Calculated properties

Compound & Space group & Theory & DOS within ~0.2 eV of EF [states/eV per atom] \\
\hline
IrRu3Si5W & P4mm & GGA-PBEsol & 0.447 \\